crystal; case; functional; result
bimolecular gas-phase insertion step SiF2 + TiCl4 → Ti(SiClF2)Cl3; -; ωB97X-D3(BJ); "Ti–Cl distance in the product (broken bond) 3.74 Å; BO_Mayer(Ti–Cl) of the broken bond in the product 0.05; Ti–Si internuclear separation for the product's new bond 2.50 Å; Mayer bond index for the Ti-Si bond formed in the product 0.93; Si–Cl internuclear separation for the product's new bond 2.03 Å; Mayer bond index for the Si-Cl bond formed in the product 1.22"
the product complex of the gas-phase abstraction Ti(CH3)Cl3 + H → Ti(CH3)Cl2 + HCl; doublet; ωB97X-D3(BJ); "scissile Ti–Cl bond distance 2.53 Å; MBO of the Ti–Cl bond that breaks in the reaction 0.42; d(H–Cl) for the bond formed by the reaction 1.31 Å; Mayer bond order of the H–Cl bond formed in the reaction 0.86"
gaseous TiCl2(OH)2⁻; doublet, anion of: dichlorodihydroxotitanium; ωB97X-D3(BJ); "Ti–Cl distance (center to ligand) 2.355 Å; Ti–O distance (center to ligand) 1.865 Å; Cl–Ti–Cl interatomic angle 105 °; Cl–Ti–O valence angle 108 °; O–Ti–O interatomic angle 118 °"
gas-phase metathesis TiCl4 + Al(N(CH3)2)3 → Ti(N(CH3)2)Cl3 + Al(N(CH3)2)2Cl; -; ωB97X-D3(BJ); "bond length r(Ti–Cl) (reactant 1, reacting bond) 2.16 Å; Mayer bond order of the reacting Ti-Cl bond in the first reactant 1.20; q_Hirshfeld(Ti) in the first reactant 0.42 e; Al–N bond length (reacting bond, second reactant) 1.78 Å; Mayer bond order of the reacting Al-N bond in the second reactant 1.11; Hirshfeld charge on Al in the second reactant 0.58 e"
gaseous TiCl3(NC4H8)⁻; doublet, anion of: trichloro(pyrrolidino)titanium; ωB97X-D3(BJ); "Ti–Cl distance (center to ligand) 2.327 Å; Ti-N internuclear distance 1.899 Å; smallest chlorine–titanium–chlorine angle 110 °; largest Cl–Ti–Cl bond angle 113 °; smallest Cl–Ti–N bond angle 101 °; ∠(Cl–Ti–N)_max 110 °"
intermediate complex in the ligand exchange TiCl4 + AlI3 → TiCl3I + AlClI2 in the gas phase; singlet state, old and new bonds both present; ωB97X-D3(BJ); "scissile Ti–Cl bond distance 2.53 Å; MBO of the Ti–Cl bond that breaks in the reaction 0.55; scissile Al–I bond distance 2.59 Å; MBO of the Al–I bond that breaks in the reaction 0.68; d(Ti–I) for the bond formed by the reaction 2.71 Å; Mayer bond order of the Ti–I bond formed in the reaction 0.82"
pre-reactive complex of the abstraction TiCl4 + SiH3 → TiCl3 + SiH3Cl in the gas phase; in the doublet electronic state; ωB97X-D3(BJ); "scissile Ti–Cl bond distance 2.16 Å; MBO of the Ti–Cl bond that breaks in the reaction 1.17; d(Si–Cl) for the bond formed by the reaction 3.56 Å; Mayer bond order of the Si–Cl bond formed in the reaction 0.00"
gaseous TiCl3(NEt2)⁻; doublet, anion of: trichloro(diethylamido)titanium; ωB97X-D3(BJ); "Ti–Cl distance (center to ligand) 2.320 Å; Ti-N internuclear distance 1.897 Å; smallest chlorine–titanium–chlorine angle 110 °; largest Cl–Ti–Cl bond angle 115 °; smallest Cl–Ti–N bond angle 104 °; ∠(Cl–Ti–N)_max 109 °"
gaseous TiCl4⁻; doublet, anion of: titanium tetrachloride; ωB97X-D3(BJ); "Ti–Cl distance (center to ligand) 2.280 Å; smallest chlorine–titanium–chlorine angle 105 °; largest Cl–Ti–Cl bond angle 112 °"
gaseous TiClBr3⁺; doublet, cation of: tribromochlorotitanium; ωB97X-D3(BJ); "Ti-Cl internuclear distance 2.105 Å; minimum center–ligand bond length r(Ti–Br) 2.244 Å; longest Ti–Br distance from the central atom to a ligand 2.375 Å; smallest bromine–titanium–bromine angle 76 °; largest Br–Ti–Br bond angle 115 °; smallest Br–Ti–Cl bond angle 115 °"
transition state of the gas-phase insertion TiCpCl3 + SiCl2 → Ti(SiCl3)CpCl2; singlet pathway; ωB97X-D3(BJ); "r(Ti–Cl) for the bond being broken 2.29 Å; Mayer bond order (MBO) of the Ti–Cl bond being broken 0.88; Ti-Si distance (forming bond) 3.33 Å; Mayer bond order of the forming Ti-Si bond 0.14; Si-Cl distance (forming bond) 2.58 Å; Mayer bond order of the forming Si-Cl bond 0.38"
transition state of the gas-phase ligand exchange TiCpCl3 + Si2H6 → TiHCpCl2 + SiH3SiH2Cl; singlet pathway; ωB97X-D3(BJ); "r(Ti–Cl) for the bond being broken 2.44 Å; Mayer bond order (MBO) of the Ti–Cl bond being broken 0.64; r(Si–H) for the bond being broken 1.64 Å; Mayer bond order (MBO) of the Si–H bond being broken 0.43; Ti-H distance (forming bond) 1.75 Å; Mayer bond order of the forming Ti-H bond 0.47"